KICl2 [C2/c], (001) surface, 8.7 Å film; sX-LDA; electron affinity 3.87 eV
Cs2SeF4Cl2 [I4/m], (101) surface plane, film 5.8 angstroms in thickness; r2SCAN; electron affinity 2.89 eV
ordered Hf0.8Zr0.2Se2 [C2/m], isolated sheet, 1L; rev-vdW-DF2; electron affinity 5.19 eV
CdZn2STe2 [I-4m2], (100) surface, 6.3 Å film; r2SCAN+D3(BJ)-ATM; electron affinity 3.83 eV
NaBi2NbO6 [P21/c], (010) surface plane, film 9.1 angstroms in thickness; GAM; electron affinity 3.18 eV
ordered PbSe0.8Te0.2 [I4/mmm], (001) surface plane, film 15.4 angstroms in thickness; BEEF-vdW; electron affinity 4.06 eV
KAuC2 [P4/mmm], (110) surface plane, film 9.0 angstroms in thickness; optB88-vdW; electron affinity 3.20 eV
Na4CdAs2 [R-3m], (11-20) surface plane, film 5.1 angstroms in thickness; PBEsol; electron affinity 2.53 eV
Cs2RbMnO4 [Imm2], (100) surface plane, film 9.4 angstroms in thickness; PBEsol; electron affinity 1.94 eV
NaLi2AsO4 [Pmn21], (010) surface, 10.4 Å film; HSE06; electron affinity 1.50 eV
ZrICl [C2/m], isolated sheet, 2L; mBEEF; electron affinity 3.70 eV
ZnSiO3 [Pnma], (001) surface plane, film 9.6 angstroms in thickness; HSE06; electron affinity 3.38 eV